At the transition-state theory on r2SCAN+rVV10 level, the reaction HfCp(NMe2)3 → C11H22HfN3* + H* (by C-H scission; HfCp(NMe2)3 = (cyclopentadienyl)tris(dimethylamido)hafnium) at a full inhibitor layer of butyl(dimethylamino)dimethylsilane (bound by SiMe2(nBu)(NMe2) → SiC8H20N* + ½ H2; 1.9 per nm²), less one molecule per cell, on bare Ru(0001) (1.57 nm² cell, gas at 10 Pa) (remark: not checked against measurements; an unconfirmed saddle; assumes that the H is carried off; the inhibitors move aside, over an unknown barrier; with estimated vibrations) shows a log10 of the net rate per site in s⁻¹ at 150 °C, ignoring competing reactions of 4.1, a log10 of the net rate per site in s⁻¹ at 250 °C, ignoring competing reactions of 4.1 and a log10 of the net rate per site in s⁻¹ at 350 °C, ignoring competing reactions of 4.0.
According to transition-state theory on optB88-vdW//r2SCAN+rVV10, the reaction O-H* + Hf(MeCp)2Me(OMe) → O-Hf(MeCp)2Me* + MeOH (Hf(MeCp)2Me(OMe) = methoxo(methyl)bis(methylcyclopentadienyl)hafnium) at a full inhibitor layer of ethanol (bound by EtOH + OH* → C2H5O* + H2O; 5.9 per nm²), less one molecule per cell, on a-HfO2 with a surface OH coverage of 6.7 per nm² (1.19 nm² cell, gas at 10 Pa) (remark: not checked against measurements; a spectator ligand has slipped on or left its metal; one patch of a glass that a learned potential made; with estimated vibrations) has a log10 of the net rate per site in s⁻¹ at 150 °C, ignoring competing reactions of -24.3, a log10 of the net rate per site in s⁻¹ at 250 °C, ignoring competing reactions of -20.4 and a log10 of the net rate per site in s⁻¹ at 350 °C, ignoring competing reactions of -17.8.
At the transition-state theory on optB88-vdW//r2SCAN+rVV10 level, the reaction MoH(C5H5)2* + H2 → MoH2(C5H5)* + CpH on TiN(111), with a full layer of O in the places of the next N, and H on one O in three, carrying the product of O-H* + MoCp2H2 → O-MoH(C5H5)2* + H2 (0.93 nm² cell, gas at 10 Pa) (remark: not checked against measurements; from a constrained structure, not a true saddle; the precursor's own reaction is doubtful; the reference surface relaxed to a lower form; with estimated vibrations) shows a log10 of the net rate per site in s⁻¹ at 150 °C, ignoring competing reactions of -12.0, a log10 of the net rate per site in s⁻¹ at 250 °C, ignoring competing reactions of -9.2, a log10 of the net rate per site in s⁻¹ at 350 °C, ignoring competing reactions of -7.2 and a log10 of the net rate per site in s⁻¹ at 450 °C, ignoring competing reactions of -5.8.
According to transition-state theory on rev-vdW-DF2//r2SCAN+rVV10, the reaction MoOCl4 → MoOCl3* + Cl* at a full inhibitor layer of butanethiol (bound by BuSH → C4H9S* + ½ H2; 6.1 per nm²) on bare W(110) (1.48 nm² cell, gas at 10 Pa) (remark: not checked against measurements; each molecule is taken to wait as the bound ion; from a constrained structure, not a true saddle; the adsorbed precursor is ionized, so this holds only at about one per cell; the inhibitors move aside, over an unknown barrier; the product can fall back, so it assumes a further step that takes 1 s; the top may be a constrained point on the way into the layer; with estimated vibrations) has a log10 of the net rate per site in s⁻¹ at 250 °C, ignoring competing reactions of -14.8, a log10 of the net rate per site in s⁻¹ at 400 °C, ignoring competing reactions of -11.5 and a log10 of the net rate per site in s⁻¹ at 550 °C, ignoring competing reactions of -11.8.